Simulation summary

Interstitial Cu at the intrinsic stacking fault on (111) in Si (Fd-3m) (charge +1) was studied in HSE06 on r2SCAN geometries (VASP) (remark: not checked against measurements), where its E_seg at the most favorable fault site, negative for attraction to the fault equals 0.040 eV.
thermal ALD of Ru on Ru(0001) from Ru(N,N'-dimethylacetamidinate)2(CO)2, followed by O2 (doses: 10 Pa for 2 s then 100 Pa for 10 s, with 5 s purges, Me-amd: N,N'-dimethylacetamidinate) was studied in a mean-field microkinetic model on r2SCAN+rVV10//rev-vdW-DF2 (worse than guessing on published processes) (remark: this model missed its lab check; the model has no sink for the precursor's carbon, so any that stays limits growth; self-limited growth, with solid C favoured), where its net growth per cycle (GPC) of Ru at 200 °C equals 0.73 atoms/nm².